First-principles data

crystal & symmetry & method & minimum PBEsol ω_opt at Γ (< 0 if imaginary) [1/cm] & ω_max(Γ) (PBEsol, no NAC) [1/cm] & minimum phonon wavenumber over wave vectors that double the unit cell (DFT-PBEsol, negative when imaginary) [1/cm] & PBEsol frequency of the most unstable phonon mode (negative, or 0 if no mode is unstable) [1/cm] & maximum phonon frequency (PBEsol) [1/cm] & average phonon wavenumber in GGA-PBEsol [1/cm] \\
\hline
AlBaP2Rh3 & P4/nmm & PBEsol, harmonic & 42 & 391 & 22 & 0 & 399 & 208 \\